DFT results

an MFM capacitor at V = 0 (film: Pca21 HfO$_2$ (001), both electrodes: W (110)) (single-domain ferroelectric 10 cation planes thick, misfit taken up by straining bcc W, abrupt interfaces, taking P = 0 for cubic fluorite) was studied in PBEsol on r2SCAN+rVV10 geometries (remark: the same calculation in HSE06 missed its lab check), where its electron barrier (interface that the polarization points away from) equals 1.59 eV, its electron barrier (interface that the polarization points toward) equals 2.04 eV, its hole barrier (interface that the polarization points away from) equals 2.80 eV and its hole barrier (interface that the polarization points toward) equals 2.36 eV.

Within TASK on r2SCAN+rVV10 geometries, a short-circuited Au(001)/PbZr$_{0.5}$Ti$_{0.5}$O$_3$(001)/Au(001) capacitor with a tetragonal P4mm film (16 cation planes thick, ending in (Zr,Ti)O2 below and PbO above, ordered alloy, fcc Au strained to fit the film, abrupt single-domain model, polarized away from the top interface) (remark: the same calculation in HSE06 missed its lab check; sensitive to the k-mesh) is found to have an electron barrier (interface that the polarization points away from) of 2.78 eV, an electron barrier (interface that the polarization points toward) of 0.90 eV, a hole barrier (interface that the polarization points away from) of 0.65 eV and a hole barrier (interface that the polarization points toward) of 2.53 eV.

Within PBEsol with a finer k-mesh on r2SCAN+rVV10 geometries, a shorted capacitor of wurtzite Al0.67Sc0.33N (0001) on Pt(111) and under W-ended WN(0001) (8 cation planes thick, ordered alloy with zigzag chains of the rarer cation, fcc Pt and NiAs-type WN strained to fit the film, abrupt single-domain model, polarized toward the top interface) (remark: the same calculation in HSE06 missed its lab check) is found to have an electron barrier (interface that the polarization points away from) of 1.51 eV, an electron barrier (interface that the polarization points toward) of 1.19 eV, a hole barrier (interface that the polarization points away from) of 1.24 eV and a hole barrier (interface that the polarization points toward) of 1.55 eV.

Within PBEsol on r2SCAN+rVV10 geometries, an MFM capacitor at V = 0 (film: Pca21 HfO$_2$ (111), both electrodes: Re (0001)) (6-cation-layer monodomain film, sharp interfaces, hcp Re electrodes strained to the film lattice, P referenced to cubic fluorite) (remark: the same calculation in HSE06 missed its lab check) is found to have an electron barrier (interface that the polarization points away from) of 1.65 eV, an electron barrier (interface that the polarization points toward) of 1.83 eV, a hole barrier (interface that the polarization points away from) of 2.71 eV and a hole barrier (interface that the polarization points toward) of 2.53 eV.

a wurtzite AlN(0001) capacitor with short-circuited Pt(111) electrodes (8 cation planes thick, fcc Pt strained to fit the film, abrupt single-domain model, with 1/3 N added for each outermost cation at its top interface, polarized away from the top interface) was studied in LDA on r2SCAN+rVV10 geometries (remark: the same calculation in HSE06 missed its lab check; an electrode reconstructed), where its electron barrier (interface that the polarization points away from) equals 2.25 eV, its electron barrier (interface that the polarization points toward) equals 3.09 eV, its hole barrier (interface that the polarization points away from) equals 2.10 eV and its hole barrier (interface that the polarization points toward) equals 1.27 eV.

Within PBEsol with a finer k-mesh on r2SCAN+rVV10 geometries, a shorted thin-film capacitor of wurtzite-structured Al$_{0.67}$Sc$_{0.33}$N(0001) with Ti-terminated TiN(111) as top and bottom electrodes (8 cation planes thick, ordered alloy with zigzag chains of the rarer cation, rock-salt TiN strained to fit the film, single domain, with Y in place of all the outermost cations at its top interface, polarized away from the top interface) (remark: the same calculation in HSE06 missed its lab check; the electrode is strained by up to 5.6%; carriers spilled into the film in r2SCAN+rVV10, so barriers and fields reflect a pinned band edge, not the interface) is found to have an electron barrier (interface that the polarization points away from) of -0.70 eV, an electron barrier (interface that the polarization points toward) of 1.65 eV, a hole barrier (interface that the polarization points away from) of 3.74 eV and a hole barrier (interface that the polarization points toward) of 1.39 eV.

Within RPBE on r2SCAN+rVV10 geometries, FE Hf$_{0.5}$Zr$_{0.5}$O$_2$(111) (Pca2_1) between (111)-oriented platinum plates with no voltage across them (6 cation planes thick, ordered alloy, fcc Pt strained to fit the film, abrupt single-domain model, polarization counted from cubic fluorite, with Al in place of all the outermost cations and 1/2 O removed for each outermost cation at its top interface, polarized toward the top interface) (remark: the same calculation in HSE06 missed its lab check; an electrode reconstructed) is found to have an electron barrier (interface that the polarization points away from) of 2.20 eV, an electron barrier (interface that the polarization points toward) of 2.64 eV, a hole barrier (interface that the polarization points away from) of 1.96 eV and a hole barrier (interface that the polarization points toward) of 1.51 eV.

an MFM capacitor at V = 0 (film: Pca21 ZrO$_2$ (111), both electrodes: Ru (0001)) (6 cation planes thick, hcp Ru strained to fit the film, abrupt single-domain model, polarization counted from cubic fluorite, with 1/2 N added for each outermost cation at its top interface, polarized away from the top interface) was studied in r2SCAN+rVV10 (remark: the same calculation in HSE06 missed its lab check), where its electron barrier (interface that the polarization points away from) equals 1.91 eV, its electron barrier (interface that the polarization points toward) equals 1.88 eV, its hole barrier (interface that the polarization points away from) equals 2.47 eV and its hole barrier (interface that the polarization points toward) equals 2.50 eV.

a wurtzite Al$_{0.67}$Sc$_{0.33}$N(0001) capacitor with short-circuited Mo(110) electrodes (8 cation planes thick, ordered alloy with zigzag chains of the rarer cation, bcc Mo strained to fit the film, abrupt single-domain model, with 1/3 N removed for each outermost cation at its top interface, polarized away from the top interface) was studied in PBEsol with a finer k-mesh on r2SCAN+rVV10 geometries (remark: the same calculation in HSE06 missed its lab check), where its electron barrier (interface that the polarization points away from) equals 0.62 eV, its electron barrier (interface that the polarization points toward) equals 1.20 eV, its hole barrier (interface that the polarization points away from) equals 2.23 eV and its hole barrier (interface that the polarization points toward) equals 1.65 eV.

a KNbO$_3$(001) thin-film capacitor (polar tetragonal P4mm phase) with Ni-terminated NiAl(001) electrodes at zero bias (short circuit) (film of 16 cation layers, bottom termination NbO$_2$, top termination KO, CsCl-structure NiAl electrodes matched to the film lattice, ideal abrupt interfaces, single-domain, P directed away from the bottom interface) was studied in r2SCAN+rVV10 (remark: the same calculation in HSE06 missed its lab check; sensitive to the k-mesh; carriers spilled into the film in r2SCAN+rVV10, so barriers and fields reflect a pinned band edge, not the interface), where its electron barrier (interface that the polarization points away from) equals -0.09 eV, its electron barrier (interface that the polarization points toward) equals -0.22 eV, its hole barrier (interface that the polarization points away from) equals 2.07 eV and its hole barrier (interface that the polarization points toward) equals 2.21 eV.

Within HSE06 band edges on the r2SCAN+rVV10 line-up, a short-circuited TiN(111)/ZrO$_2$(001)/TiN(111) capacitor with a polar Pca2_1 film and Ti-terminated electrodes (8 cation planes thick, rock-salt TiN strained to fit the film, abrupt single-domain model, polarization counted from cubic fluorite, with 1 O removed for each outermost cation at its top interface, polarized away from the top interface) (remark: this method missed its lab check; a band edge is near the Fermi level in r2SCAN+rVV10, so carriers may spill into the film; electrons in the film probably pin an interface's barrier) is found to have an electron barrier (interface that the polarization points away from) of 1.54 eV, an electron barrier (interface that the polarization points toward) of 0.69 eV, a hole barrier (interface that the polarization points away from) of 4.03 eV and a hole barrier (interface that the polarization points toward) of 4.89 eV.

a shorted capacitor of tetragonal (P4mm) KNbO3 (001) between Ru-ended RuAl(001) electrodes (16 cation planes thick, ending in NbO2 below and KO above, CsCl-type RuAl strained to fit the film, abrupt single-domain model, polarized away from the top interface) was studied in RPBE on r2SCAN+rVV10 geometries (remark: the same calculation in HSE06 missed its lab check; the electrode is strained by up to 5.8%; sensitive to the k-mesh; carriers spilled into the film in r2SCAN+rVV10, so barriers and fields reflect a pinned band edge, not the interface), where its electron barrier (interface that the polarization points away from) equals 0.08 eV, its electron barrier (interface that the polarization points toward) equals -0.39 eV, its hole barrier (interface that the polarization points away from) equals 1.56 eV and its hole barrier (interface that the polarization points toward) equals 2.03 eV.